{"compound": "F1 Fr1 O7 P2 Si1", "space_group": "#4", "method": "r²SCAN", "energy above the hull (EAH) [meV/atom]": 0.0, "mass density [g/cm3]": 4.12, "formation energy E_f calculated with spin–orbit coupling (SOC) [eV atom⁻¹]": -2.635}
{"compound": "Cl4 In1 Li1 Mn1", "space_group": "#11", "method": "r2SCAN+U+rVV10", "Mn 3d electron count per atom (filled states)": 5.2, "occupied Mn 3d band center relative to the valence band maximum [eV]": -3.23, "In 5s electron count per atom (filled states)": 1.9, "occupied In 5s band center relative to the valence band maximum [eV]": -1.72, "In 5p electron count per atom (filled states)": 0.8, "Cl 3p electron count per atom (filled states)": 5.6}
{"compound": "TiMnB3", "space_group": "Cmcm", "method": "r²SCAN", "C44 [GPa]": 240, "C55 [GPa]": 246, "C66 [GPa]": 230}
{"compound": "Au3 P7 Si1", "space_group": "#11", "method": "HSE", "calculated electronic band gap [eV]": 0.25}
{"compound": "Cu1 O2 Rb1", "space_group": "#63", "method": "GW (G0W0 from r2SCAN)", "calculated minimum direct band gap [eV]": 3.68, "quasiparticle residue at the top of the valence band": 0.69, "quasi-particle pole strength at the conduction band bottom": 0.71, "calculated energy gap including spin-orbit interaction [eV]": 3.29, "calculated spin-orbit-corrected direct band-gap energy [eV]": 3.67}
{"compound": "Al1 K1 Sb4", "space_group": "#62", "method": "r2SCAN+rVV10", "incompressibility [GPa]": 26}
{"compound": "Al5 Fe2 Ti1", "space_group": "#139", "method": "r²SCAN", "ε′(633 nm)": 2.5, "imaginary relative permittivity (2nk) at 633 nm": 26}
{"compound": "Al1 Cu2 Pt1 Sc4", "space_group": "#166", "method": "r²SCAN", "electric field gradient Vzz at Cu [×10²¹ V/m²]": 1.19, "EFG asymmetry parameter η at the Cu site": 0.00, "unsigned quadrupole coupling constant (QCC) of Cu [MHz]": 6.36, "highest pure quadrupole resonance frequency of copper [MHz]": 3.18, "electric field gradient Vzz at Al [×10²¹ V/m²]": -0.82, "EFG asymmetry parameter η at the Al site": 0.00}